According to PBEsol, a Ta2TiC3(001) slab (Immm) (14.1 Å thick layer) has a calculated band gap of 0.00 eV.

According to EAM (force field), a Fe2CoNi(001) slab (Cmcm) (4.1 Å thick layer) has a surface energy of 1.66 J/m².

At the PBE+D3(BJ) level, a sheet of H2CuSO5 (P-1) (1 layer) (remark: doubtful) shows a net moment of 0.11 μB per atom.

At the r2SCAN+rVV10 level, a neutral vacancy on the Ni sublattice (V_Ni) in Co2NiAl3 (P-3m1) (supercell size: 36 atoms, reference: pure elements) (remark: doubtful: it includes the strain energy of another functional's geometry) shows a defect formation energy of 2.13 eV.

At the optB88-vdW level, a Ge dopant on a Zr site (Ge_Zr) in rutile-type ZrO2 (P4_2/mnm) (substitution level 1/8) (remark: doubtful: it includes the strain energy of another functional's geometry) shows a substitution energy of 6.44 eV.

According to rev-vdW-DF2, a nanosheet of ordered In0.75Ga0.25Se has an energy of formation of -0.44 eV per atom.

At the HSE06@PBE level, ordered Cs0.5K0.5Br (R-3m) shows a calculated band gap of 5.31 eV.

At the HSEsol level, ordered Ba0.5Sr0.5ZnOS (Amm2) shows a calculated band gap of 3.35 eV.

At the SCAN level, a (001)-oriented slab of WSi2 (~12 Å thick) shows a density of states within about 0.2 eV of the Fermi level of 0.311 states/eV per atom.

At the rev-vdW-DF2 level, a Sb dopant on a Te site (Sb_Te) in ordered Cd0.5Hg0.5Te (P-4m2) (substitution level 1/16) shows a calculated gap between filled and empty levels of 0.000 eV.

At the PBEsol level, a neutral vacancy on the Cd sublattice (V_Cd) in ordered Cd0.5Mg0.5Te (P3m1) (36-site supercell) shows a mean outward shift of the defect site's first shell of neighbours of -0.254 Å and a largest shift of a host atom of 0.306 Å.

At the HSE06 level, a nanosheet of MoSeTe (Pnma) (2-layer stack) shows a calculated band gap of 1.57 eV.

According to HSE06@PBE, a CsBrF6(11-20) slab (R-3) (8.0 Å thick layer) has a calculated band gap of 5.24 eV.

According to TASK, Si substituting for Ga (next to 4 As) in Ga2AlPAs2 (P3m1) (25% Si) (remark: doubtful) has a net spin moment of the cell of 0.181 μB and a largest spin moment on one atom of 0.036 μB.

At the LDA level, a Li2PdGa(110) slab (F-43m) (10.6 Å thick layer) shows a work function of 3.93 eV.

At the r2SCAN+rVV10 level, the (010) surface of marcasite-type FeSe2 (Pnnm) (8.7 Å film) (remark: doubtful) shows an electron affinity of 5.03 eV.